Simulation summary

Pt5Au (1 1 0) in P4/mmm, slab thickness = 5.9 Å by r2SCAN meta-GGA => surface energy 1.90 J/m²
ZrSn3S7Se in Pm by DFT-LDA => volume 21.9 Å³ per atom
NaBC (11-20) in P63/mmc, slab thickness = 7.0 Å by HISS => ionization potential 3.33 eV
TiPt9Pd2 in P4/mmm, neutral Pd vacancy (V_Pd), 24 atoms/cell by HSE06 hybrid DFT => density of states within about 0.4 eV of the Fermi level 0.742 states/eV per atom